amorphous HfO₂ surface with F at an areal density of 6.7 atoms/nm², surface Hf atom (bonded to 7 O, and to O of the adsorbate; 4.6 Å below the adsorbate-free surface's top heavy atom) beside reacted HCOOH (split into CHO2 (on Hf) and H (on O)), adsorbate coverage of 0.84 per nm² / r2SCAN+rVV10 (remark: one small patch, and a learned potential made the glass; the surface is metastable, as it has a lower form; other products may be lower) / shortest Hf–O bond: 2.05 angstrom / longest Hf–O bond length: 2.31 angstrom / substrate–adsorbate bond distance d(Hf–O): 2.63 angstrom